First-principles data

When bcc Mo(211) with an ordered adlayer of one H atom per primitive surface cell (1×1 lateral periodicity) is calculated with r2SCAN (remark: the layer's order was imposed), the mean Mo-H bond length between added atoms and the substrate is 1.88 Å.